Simulation summary

compound, space group, system, theory, remark, result, experiment
the aqueous cleavage of the Si-O bond of Si(CH3)2(OH)-OSi(OH)3 (a cluster model of a low-k organosilicate) by HF with H3PO4, -, "3 further explicit waters, etchant at 1 mol/L, its parts already together, associative path", LC-ωPBE-D3(BJ)/SMD//B3LYP-D4, this method missed its lab check, Gibbs energy of activation at 25 °C taken as the largest increase from the reactants or any preceding minimum 81.0 kJ/mol; log10 of the reaction rate per bond in 1/s from the Eyring equation at 25 °C with the preassociated etchant complex at 1 M -1.4, -
monoclinic HfO2(001) bearing 7.6 bridging OH per nm² (hydroxylated), -, "reaction O-H* + (O)2GaMe* → (O)3Ga* + CH4 (later ligand exchange; following O-H* + GaMe3 → O-GaMe2* + CH4 and then O-H* + O-GaMe2* → (O)2GaMe* + CH4; the grafted Ga is bonded to three O of the surface), 1.06 nm² cell", r2SCAN+rVV10, this method missed its lab check on barriers; a higher saddle may lie on the way; may be largely strain, activation energy 2.38 eV; reverse barrier from the adsorbed products 0.86 eV, -
alpha-aluminum(III) oxide, -, "Si_Al-Y_Al associate, charge 0, spin 1/2, about C3 symmetry, nucleus: Al with 6 O at 1.77 to 2.11 Å, 2.91 Å from the atom with the most spin, mean of 3 alike", r2SCAN on HSE06 geometries, this charge is never the stable one; the isotropic part lacks core polarization, isotropic ²⁷Al HFCC -3.82 MHz; axial part b of the aluminum-27 hyperfine interaction (A∥ = A_iso + 2b) 0.56 MHz, -
clean Cu(100), -, "ordered monolayer of the carboxylic acid C7HF5O2 (R-COOH → RCOO* + ½ H2, R = pentafluorophenyl), 3.94 molecules per nm², 2 per cell", rev-vdW-DF2, this kind of calculation missed its lab check, "adlayer thickness from the outermost atom of the uncoated surface to that of the adsorbates, disregarding hydrogen 8.0 Å", -
zinc-blende ZnS, F-43m, Fe_Zn center, DD-RSH-CAM, less sure for a partly filled d or f shell; this method missed its lab check, (+/0) level relative to the valence band maximum 1.19 eV; donor ionization energy (+/0) 2.91 eV, "ZnS (phase not stated): defect level above the valence band 2.01 eV (for Fe, donor (0/+), substitutional on cation site), defect level above the valence band 1.75 eV (for Fe, single donor (0/+))"
amorphous In-Ga-Zn oxide (In:Ga:Zn = 5:1:6), -, "O atom (bonded to 3 In and 1 Zn; 2.65 Å from the defect) at an O vacancy holding one H (charge -1; as H on metal; the missing O was bonded to 3 In and 1 Ga; nearest metals In at 2.2 Å, In at 2.6 Å, Ga at 2.7 Å, In at 2.8 Å and In at 3.3 Å)", r2SCAN meta-GGA, "not checked against measurements; a learned potential made the glass; it may ionize in a larger cell; metals trap two of the electrons, and in HSE06 such forms are almost never as stable as charge +1; without the cell's charged background, about 0.2 eV higher per unit of positive charge; with the core hole its sign may differ", initial-state contribution to the O 1s binding energy shift from the average over O atoms in the defect-free film 0.05 eV; initial-state O 1s core-level binding energy shift relative to the same atom in the defect-free structure -0.25 eV, -
sinoite (disilicon dinitride oxide), -, "C_N-N_O associate, charge -1, spin 1/2, about C1 symmetry, nucleus: C with 3 Si at 1.79 to 1.82 Å, part of the defect and with the most spin", HSE06 hybrid DFT, -, ¹³C isotropic hyperfine parameter a_iso 57.7 MHz; ¹³C anisotropic hyperfine parameter b (A∥ = a + 2b) 64.1 MHz; site spin magnetisation (Voronoi-cell integration) 0.751 electrons; local s-channel spin population (PAW-sphere projection) 0.020 electrons; atomic p spin population ρ_p (PAW sphere) 0.358 electrons, -
a-In-Ga-O (cation ratio In:Ga = 1:1), -, O vacancy holding one H (charge 0; with one electron trapped on metals), r2SCAN meta-GGA, not checked against measurements; a learned potential made the glass; such forms are almost never the stable ones; some sites may ionize in a larger cell; some sites have a separate and much higher structure than the next lower charge's, "second-moment width √M_2 of the whole EPR spectrum from In, Ga and H hyperfine couplings (mean value for 12 sites) 380.8 mT; minimum standard deviation of the full EPR spectrum due to In, Ga and H hyperfine coupling among 12 sites 95.4 mT; second-moment width √M_2 of the whole EPR spectrum from In, Ga and H hyperfine couplings (highest of 12 sites) 784.6 mT; standard deviation (1σ) across 12 sites of the overall rms ESR linewidth from In, Ga and H hyperfine coupling 278.0 mT", -
ditantalum silicide (Ta2Si), I4/mcm, "freestanding (100) thin film (t = 0.72 nm), 7 atomic layers, both faces Si-terminated, 300 K, current along [001]", r2SCAN meta-GGA, not checked against measurements, ballistic conductance per unit width 7.83 G₀/nm; ballistic conductance per unit area 0.843 ×10¹⁵ S/m²; (G_bal/A)/(G_bal/A)_bulk 1.63; (σ/τ)/(σ/τ)_bulk at equal constant τ 1.75, -
TiTaN2, I41/amd, "v_N-mediated Zn_N diffusion, an ordered alloy", RPBE on r2SCAN geometries, the same calculation in r2SCAN missed its lab check; diffusion in real samples may be far faster, "E_a for diffusion, equilibrium c_v, vs. N2 3.47 eV", -
Si–N bond cleavage by aqueous OH⁻ in the silicon nitride cluster model SiF3-NHSiH3, -, "6 further explicit waters, etchant at 1 mol/L, an alternative to the lowest path found, associative path", ωB97M-V/SMD//B3LYP-D4, this method missed its lab check; ωB97M-V's Si-N barriers are far below those from measured etch rates, Gibbs energy of activation at 25 °C taken as the largest increase from the reactants or any preceding minimum 64.1 kJ/mol, -
HfSiO4, I41/amd, "Sc on Hf's site, charge 0, spin 1/2, about C1 symmetry, nucleus: O with 1 Si at 1.65 Å and 2 Hf at 2.18 to 2.27 Å, 2.45 Å from the atom with the most spin", HSE06 hybrid DFT, "a lower, rearranged state exists", smallest-magnitude principal value of the ¹⁷O hyperfine tensor 1.75 MHz; ¹⁷O principal hyperfine coupling constant (middle by magnitude) 2.63 MHz; largest-magnitude principal value of the ¹⁷O hyperfine tensor -98.7 MHz; core contribution to the ¹⁷O Fermi contact term 28.2 MHz, -
"HfF3-NH2 + HCl reaction in water (Hf–N cleavage, cluster model of an oxidized Hf nitride surface)", -, "3 further explicit waters, etchant at 1 mol/L, its parts already together, a path on which the metal first binds the new group", PBE0-D3(BJ)/SMD//B3LYP-D4, "this method missed its lab check; the metal has fewer neighbors than in many solids, so may react far more easily than its film; the metal may hold too few waters; ωB97M-V's barriers on metals are below measured ones", Gibbs energy of activation at 25 °C taken as the largest increase from the reactants or any preceding minimum 50.3 kJ/mol; log10 of the reaction rate per bond in 1/s from the Eyring equation at 25 °C with the preassociated etchant complex at 1 M 4.0, -
SiO2 on Si(110), -, O atom (bonded to 3 Si at 1.75 to 1.81 Å; 2.5 Å from the defect's centre; 0.4 Å into the Si from the interface) at interstitial H (charge +1; 0.1 Å into the amorphous SiO2 from the interface) in a stack, HSE06 ΔSCF, atoms' shifts narrowly missed their lab check; one small model of the interface; includes this model's interface dipole, O 1s CLS vs. mean BE inside defect-free a-SiO2 1.18 eV, -
HF2⁻-induced Si–Si cleavage of Si(SiH3)F2-SiH3 in water (cluster model for Si), -, "4 further explicit waters, etchant at 1 mol/L, associative path", LC-ωPBE-D3(BJ)/SMD//B3LYP-D4, "this method missed its lab check; in ωB97M-V/SMD it lies below a neighboring minimum, so is no barrier from that side", Gibbs energy ΔG of the 2-fold H-transfer transition state TS4 referenced to the separate reactants at 25 °C 42.5 kJ/mol, -
cleavage of the Zn–S bond by HBr in water for the Zn(OH)(H2O)2-SH cluster model of ZnS, -, "3 further explicit waters, etchant at 1 mol/L, its parts already together, an alternative to the lowest path found, a path on which the metal first binds the new group", r2SCAN-D4/SMD//B3LYP-D4, "this method missed its lab check; the metal has fewer neighbors than in many solids, so may react far more easily than its film; the metal may hold too few waters; ωB97M-V's barriers on metals are below measured ones", Gibbs energy of activation at 25 °C taken as the largest increase from the reactants or any preceding minimum 64.5 kJ/mol, -
unpassivated (10-10) face of wurtzite ZnO, -, "ordered monolayer of the thiol C11H25NS (R-SH → RS* + H*, R = 11-aminoundecyl, H* on a surface anion)", rev-vdW-DF2, this kind of calculation missed its lab check, "coverage Γ of lowest E per molecule (tested at 2.98, 3.98 and 4.47) 2.98 molecules/nm²", -
"SiH2(SiH3)-SiH3 + HO2⁻ reaction in water (Si–Si bond oxidation, silicon cluster model)", -, "no further explicit waters, etchant at 1 mol/L, multistep oxidation", DLPNO-CCSD(T)/CBS//B3LYP-D4 plus ωB97M-V/SMD solvation, "this method missed its lab check; no saddle was found, so a constrained structure stands in for it; with so few waters the separated reactants lie too high, so the etchant seems too reactive", "G_rel of the 1st TS (forming Si–O bond, 25 °C, zero at separated reactants) 31.1 kJ/mol", -
hexagonal lanthanum sesquioxide, P-3m1, "N_O-Si_La associate, charge +2, at a 4-fold site of O, C1 symmetry, local vibrational mode: the 2nd highest of 5, shared by the defect's N and Si", PBEsol at r2SCAN's lattice, "its lab check passed, but had no case like this", harmonic frequency 850 1/cm, -
alpha-quartz silicon(IV) oxide, P3221, "Hf_Si-Sn_Si associate, charge +1, spin 1/2, about C1 symmetry, nucleus: Si with 4 O at 1.61 to 1.62 Å, 4.74 Å from the atom with the most spin", HSE06 hybrid DFT, -, site spin magnetisation (Voronoi-cell integration) 0.000 electrons, -
lone In adatom on stepped Ru(0001) at the B step (triangular microfacet), -, -, RPBE, the same calculation in r2SCAN+rVV10 missed its lab check on metal adatoms, "adsorption energy at the step foot, relative to the free atom (negative = bound) -3.149 eV", -
4H-SiC, P63mc, "Na on C's site, 4H polytype, hexagonal (h) C site, charge +2, 1 unpaired electron, Na relaxed off the site, like an interstitial beside a vacancy, no free-carrier scattering, 1e20 defects/cm³, averaged over directions", HSE06 (partly with r2SCAN force constants) + T-matrix and Boltzmann transport, "the same calculation in r2SCAN missed its lab check on dopants that give free carriers; the defect's scattering is probably a little low; leaves out scattering by the defect's spin or reorientation; may not be converged in the phonon mesh; from a small supercell, whose images affect the defect strongly; rough, as a distortion around the defect is nearly unstable", 300 K lattice thermal conductivity with phonon MFPs boundary-limited to 20 nm 23.5 W m⁻¹ K⁻¹; 300 K lattice thermal conductivity with phonon MFPs boundary-limited to 100 nm 46.6 W m⁻¹ K⁻¹; 300 K lattice thermal conductivity with phonon MFPs boundary-limited to 1000 nm 74.0 W m⁻¹ K⁻¹, -
monoclinic ZrO2, P21/c, "N on O's site next to Y on Zr's site, charge -1, spin 1/2, on the O site with 4 Zr at a mean 2.21 Å, about C1 symmetry, nucleus: O with 3 Zr at 2.13 to 2.24 Å and 1 Y at 2.29 Å, 2.81 Å from the atom with the most spin", DD-PBE0 on HSE06 geometries, this charge is never the stable one, isotropic hyperfine interaction with the oxygen-17 nucleus -4.66 MHz; A_dip(¹⁷O) (A∥ = A_iso + 2A_dip) -3.77 MHz; ¹⁷O quadrupole coupling constant 1.10 MHz; site spin magnetisation (Voronoi-cell integration) 0.020 electrons, -
single O2 molecule in an interstitial position in amorphous 1:5 In-Zn oxide, -, "at a site beside a void where it rests at charge 0 as a triplet O2 molecule, with O bonded to Zn at 2.26 Å, and O bonded to Zn at 2.24 Å, Fermi level at the conduction band minimum, against O2 gas", r2SCAN meta-GGA, "a learned potential made the glass; not checked against measurements, and a related check on crystals missed; without dispersion; one site in one model; in a larger cell the conduction band may take its electrons", "defect formation energy, q = -2 0.07 eV", -